Calculated properties

With r2SCAN+rVV10, we obtain for RbCdSbBr6 (P312, No. 149) a hole effective mass in the ab plane of 13 m0 and a c-axis hole mass m_h,c of 6.5 m0.

With r2SCAN+rVV10, we obtain for Cs3RbCu2P2 (Pm) a hole mass m_h at 5 degrees from [10−1] of 1.0 m0, a b-axis hole mass m_h,b of 1.1 m0 and an effective mass of holes in the [101] direction of 4.3 m0.

With r2SCAN+rVV10, we obtain for Tl2YNpSe4 (P2/m, No. 10) a b-axis hole mass m_h,b of 0.26 m0.

Calculations on Y4TiO4Se4 (C2/m, No. 12) with r2SCAN meta-GGA yield a b-axis hole mass m_h,b of 0.29 m0, a hole band mass in a direction inclined at 7° to [100] of 1.4 m0 and a hole effective mass m_h* at 7° from the (001) normal of 6.5 m0.